According to r2SCAN+rVV10, orthorhombic KNaAsSe3 [Cmcm] has an absorption cross section per unit volume of a small sphere in water from 400 to 700 nm of 7.5 μm²/μm³ and an absorption cross section per unit volume of a small sphere in water from 700 to 1350 nm of 13 μm²/μm³.
According to DFT (r2SCAN), La6Co2In [C2/m] has a Re(ε) at 633 nm of -3.1 and an ε2 at 633 nm of 25.
According to DFT (r2SCAN), CoRh4ZnGa2 [P4/mmm] has an electric field gradient Vzz at Zn of -0.10 ×10²¹ V/m², an EFG asymmetry parameter η at the Zn site of 0.00, an abs(CQ) for Zn of 0.304 MHz and a maximum zinc nuclear quadrupole resonance (NQR) frequency of 0.091 MHz.
According to r2SCAN+rVV10, monoclinic K2SrZrTe4 [P2/m] has a calculated lowest direct bandgap including spin-orbit interaction of 0.31 eV.
According to DFT (r2SCAN), trigonal SrAlOsO6 [P312] has a mean Bader atomic volume of strontium of 17.6 Å^3, a mean Bader atomic volume of aluminum of 3.1 Å^3, a mean Bader atomic volume of osmium of 9.5 Å^3 and a mean Bader atomic volume of oxygen of 14.6 Å^3.
At the DFT (r2SCAN) level, monoclinic Ag7In2Ga2 [C2/m] shows an absorption cross section per unit volume of a small sphere in water from 400 to 700 nm of 14 μm²/μm³ and an absorption cross section per unit volume of a small sphere in water from 700 to 1350 nm of 2.3 μm²/μm³.
According to r2SCAN+rVV10, monoclinic C2H3CuO2 [P2_1/m] has a density ρ of 2.80 g/cm3.
According to DFT (r2SCAN), orthorhombic Ba4Ir3O10 [Cmce] has an average partial charge on barium by Bader partitioning of 1.61 e, an average partial charge on iridium by Bader partitioning of 1.64 e and an average partial charge on oxygen by Bader partitioning of -1.13 e.
At the DFT (r2SCAN) level, tetragonal Fe3Co [P4/mmm] shows an on-site magnetic moment m_Co of 1.92 μ_B.
At the DFT (r2SCAN) level, tetragonal Pt2MnGa shows a CIELAB lightness L* of 77, an a* of 1, a color parameter b* of 5 and a chroma (C*ab) of 5.
According to DFT (r2SCAN), tetragonal Ti3Ni5 [P4/mmm] has a n(Ti 3d) per atom summed over filled states of 3.0, a normalized first moment of the occupied Ti 3d projected density of states about EF of -2.30 eV, a n(Ni 3d) per atom summed over filled states of 8.8 and a normalized first moment of the occupied Ni 3d projected density of states about EF of -2.11 eV.
According to DFT (r2SCAN), orthorhombic NaBaRh4P4 [Cmmm] has an absorption cross section per unit volume of a small sphere in water from 400 to 700 nm of 17 μm²/μm³ and an absorption cross section per unit volume of a small sphere in water from 700 to 1350 nm of 9.4 μm²/μm³.
According to DFT (r2SCAN), hexagonal SnTa4Se8 [P6_3/mmc] has an electric field gradient Vzz at Sn of -0.64 ×10²¹ V/m² and an EFG asymmetry parameter η at the Sn site of 0.00.
According to DFT (r2SCAN), ScCu9In2 [R-3m] has a distance between nearest copper atoms of 2.45 angstrom, a first-neighbor distance r(Cu–In) of 2.81 angstrom and a first-neighbor distance r(Sc–Cu) of 2.85 angstrom.
According to r2SCAN+rVV10, monoclinic K2NaNpSe4 [P2/m] has a first-neighbor distance r(Np–Se) of 2.66 angstrom, a first-neighbor distance r(Na–Se) of 2.96 angstrom and a first-neighbor distance r(K–Se) of 3.18 angstrom.
At the DFT (r2SCAN) level, rhombohedral Ba2IrPdGa6 [R-3m] shows an average partial charge on barium by Bader partitioning of 1.23 e, an average partial charge on iridium by Bader partitioning of -1.37 e, an average partial charge on palladium by Bader partitioning of -0.97 e and an average partial charge on gallium by Bader partitioning of -0.02 e.
According to DFT (r2SCAN), Mn3Co [Immm] has a rigidity modulus of 69.0 GPa, a Young's modulus E of 172 GPa, a Poisson's ratio (μ) of 0.25, a density ρ of 7.18 g/cm3, an inverse volume compressibility of 113 GPa and a universal anisotropic index of 2.3.
At the DFT (r2SCAN) level, Ba3InGa4 [C2/m] shows a width of the hyperbolic frequency range of 0.00 eV and an average interband contribution to Im(ε) in the 800–2500 nm range of 31.
At the DFT (r2SCAN) level, hexagonal LaYPt4In2 [P-6m2] shows a CIELAB lightness L* of 74, an a* of 3, a color parameter b* of 4 and a chroma (C*ab) of 5.
According to hybrid DFT (HSE06), orthorhombic CaLaCuTeSe2 [Cmcm] has a calculated energy band gap of 1.60 eV.
At the DFT (r2SCAN) level, orthorhombic Ra2PuN3 [Cmcm] shows an electron DOS mass mde of 0.92 m_0, an electron effective density of states (Nc) at 300 K of 2.2e+19 per cm³, a spacing of the two lowest conduction bands in the spin channel of the CBM of 0.00 eV, a valence-band hole effective mass of 1.2 m_0, a hole DOS mass mdh of 1.2 m_0 and an effective DOS Nv (T = 300 K) of 3.5e+19 per cm³.
According to r2SCAN+rVV10, monoclinic C4H10Cl4O2W [Cc] has an elastic stiffness C46 of -2.2 GPa.
At the DFT (r2SCAN) level, the 119Sn Mössbauer spectrum of Heusler LuNi2Sn [Fm-3m] shows a δ(Sn) relative to CaSnO3 or SnO2 of 1.34 mm/s and a Sn quadrupole splitting of 0.00 mm/s.
According to DFT (r2SCAN), monoclinic Dy4Ni2InGe4 [C2/m] has an elastic stiffness C11 of 177 GPa, an elastic stiffness C12 of 71.6 GPa, an elastic stiffness C13 of 38.9 GPa, an elastic stiffness C22 of 177 GPa, an elastic stiffness C23 of 60.9 GPa and an elastic stiffness C33 of 183 GPa.
At the r2SCAN+rVV10 level, RbCeSnSe3 [P21/m] shows a b-axis hole mass mh,b of 22 m_0.
At the DFT (r2SCAN) level, tetragonal Mn2CoInN [P4/mmm] shows an absorption cross section per unit volume of a small sphere in water from 400 to 700 nm of 15 μm²/μm³ and an absorption cross section per unit volume of a small sphere in water from 700 to 1350 nm of 5.1 μm²/μm³.
According to r2SCAN+rVV10, orthorhombic CsRb2MgCl5 [Immm] has a first-neighbor distance r(Mg–Cl) of 2.47 angstrom, a first-neighbor distance r(Rb–Cl) of 3.18 angstrom and a first-neighbor distance r(Cs–Cl) of 3.64 angstrom.
According to DFT (r2SCAN), orthorhombic HfZrIn2 [Cmmm] has a n(Hf 5d) per atom summed over filled states of 3.1, a normalized first moment of the occupied Hf 5d projected density of states about EF of -1.76 eV, a n(Zr 4d) per atom summed over filled states of 3.2, a normalized first moment of the occupied Zr 4d projected density of states about EF of -1.60 eV, a n(In 5s) per atom summed over filled states of 1.0 and a normalized first moment of the occupied In 5s projected density of states about EF of -6.28 eV.
According to DFT (r2SCAN), orthorhombic Sr3O2(SO4) [Cmc2_1] has a hull distance of 110 meV/atom, a cohesive energy of 5.07 eV/atom and a density ρ of 3.82 g/cm3.
According to r2SCAN+U+rVV10, MnMo2Cl10 [P-1] has an average partial charge on manganese by Bader partitioning of 1.51 e, an average partial charge on molybdenum by Bader partitioning of 1.91 e and an average partial charge on chlorine by Bader partitioning of -0.53 e.
According to DFT (r2SCAN), Sc4Ni2CuAg [R-3m] has a n(Ag 4d) per atom summed over filled states of 9.7 and a normalized first moment of the occupied Ag 4d projected density of states about EF of -5.73 eV.
At the r2SCAN+U+rVV10 level, triclinic KGe2VCl8 [P-1] shows an average partial charge on potassium by Bader partitioning of 0.89 e, an average partial charge on germanium by Bader partitioning of 1.18 e, an average partial charge on vanadium by Bader partitioning of 1.76 e and an average partial charge on chlorine by Bader partitioning of -0.63 e.